barium europium erbium telluride BaEu₇Er₈Te₁₆ [R-3m, rhombohedral]; r2SCAN+rVV10; density: 7.67 g/cm³; energy above competing phases: 9 meV/atom; states at Fermi level: 0.43 per eV per atom
potassium lead zinc chloride K₈Pb₃ZnCl₁₆ [C2/m, monoclinic]; r2SCAN+rVV10; density: 3.16 g/cm³; energy above competing phases: 30 meV/atom; cohesive energy: 3.33 eV/atom
yttrium zirconium oxide Y₄Zr₃O₁₂ [P-1, triclinic]; r2SCAN+rVV10; density: 5.46 g/cm³; energy above competing phases: -11 meV/atom; cohesive energy: 7.56 eV/atom
niobium chromium silicide Nb₄CrSi₃ [I4/mcm, tetragonal]; r²SCAN; density: 6.89 g/cm³; energy above competing phases: 2 meV/atom; cohesive energy: 6.04 eV/atom; states at Fermi level: 0.40 per eV per atom
P2 Te1 Y3 [P-3m1, trigonal]; r²SCAN; density: 5.07 g/cm³; energy above competing phases: 11 meV/atom; cohesive energy: 5.41 eV/atom; states at Fermi level: 0.22 per eV per atom
Ge1 Ni5 Si1 [P6₃cm, hexagonal]; r²SCAN; density: 8.39 g/cm³; energy above competing phases: 19 meV/atom; cohesive energy: 4.88 eV/atom; states at Fermi level: 0.53 per eV per atom
Au1 O48 Pb16 Ti3 Zr12 [P1, triclinic]; r²SCAN; density: 8.10 g/cm³; energy above competing phases: 59 meV/atom; cohesive energy: 5.86 eV/atom
yttrium rhodium gallium germanide YRhGa₃Ge [I4mm, tetragonal]; r²SCAN; density: 7.14 g/cm³; energy above competing phases: 56 meV/atom; cohesive energy: 4.31 eV/atom; states at Fermi level: 0.25 per eV per atom
RbAu3Ga2 [Pnma]; r²SCAN; density: 10.17 g/cm³; energy above competing phases: -22 meV/atom; cohesive energy: 3.14 eV/atom; states at Fermi level: 0.28 per eV per atom
Li-Ca-Ag compound Li₂CaAg [Pnna, orthorhombic]; r²SCAN; density: 2.95 g/cm³; energy above competing phases: 12 meV/atom; cohesive energy: 2.18 eV/atom; states at Fermi level: 0.44 per eV per atom
manganese selenide Mn₂Se₃ [R-3, rhombohedral]; r²SCAN; density: 5.37 g/cm³; energy above competing phases: 26 meV/atom; cohesive energy: 3.56 eV/atom; states at Fermi level: 0.46 per eV per atom
La-Mg-Al compound La₆Mg₂₂Al [Fm-3m, cubic]; r²SCAN; density: 3.03 g/cm³; energy above competing phases: 49 meV/atom; cohesive energy: 2.34 eV/atom; states at Fermi level: 0.84 per eV per atom
silver zinc aluminum telluride AgZn₂AlTe₄ [I-42m, tetragonal]; r²SCAN; density: 5.43 g/cm³; energy above competing phases: 5 meV/atom; cohesive energy: 2.81 eV/atom
lithium rhenium nitride Li₅ReN₄ [Pmmn, orthorhombic]; r2SCAN+rVV10; density: 4.32 g/cm³; energy above competing phases: -99 meV/atom; cohesive energy: 4.34 eV/atom
Ba3Ge5 [Cmcm]; LDA; density: 5.99 g/cm³; energy above competing phases: -14 meV/atom; states at Fermi level: 0.42 per eV per atom
cesium tin phosphide Cs₂SnP₂ [Ibam, orthorhombic]; r²SCAN; density: 3.93 g/cm³; energy above competing phases: 13 meV/atom; cohesive energy: 2.79 eV/atom